DFT results

[EAM (force field)] PtCuAl3 (P3m1) (remark: doubtful: it relaxed to a cell whose proportions differ from the given one's by over 8%): K0 = 87 GPa
[PET-OMAD-S (machine-learned potential)] AuAlSTe (R3m): K0 = 50 GPa
[MACE-MPA-0 (machine-learned potential)] Cd3 S1 Se2 (I-4m2): K0 = 42 GPa
[MACE-MPA-0 (machine-learned potential)] TaNbN2 (P3m1): K0 = 227 GPa
[GFN1-xTB (tight binding)] Al1 Ga1 In1 P3 (P3m1): K0 = 71 GPa
[rigid-ion Morse (force field)] Ge1 Mg4 O8 Si1 (I-4): K0 = 113 GPa
[DFT-PBE] fcc Pt: K0 = 254 GPa; vs measured: bulk modulus = 276 GPa (fcc, 298 K, annealed)
[PET-MAD-S 1.6 (machine-learned potential)] O2 Ti1 (P42/mnm), at the lattice parameters of SnO2: K0 = 115 GPa; vs measured: unstrained O2 Ti1 (rutile, P42/mnm): bulk modulus = 210.6 GPa (298 K, Reuss value from single-crystal elastic constants)
[PBE+D3(BJ)] Cl2 Hf1 N2 Ti1 (Pmm2): K0 = 46 GPa
[r²SCAN+D3(BJ)] hcp Cd (P63/mmc): K0 = 55 GPa; vs measured: bulk modulus = 49.03 GPa (298 K)
[GFN1-xTB (tight binding)] As1 Ga1 (P63/mmc): K0 = 65 GPa; vs measured: As1 Ga1 (zincblende, F-43m): bulk modulus = 75.5 GPa (300 K)
[DFT-PBE] wurtzite SiGe (P63mc): K0 = 74 GPa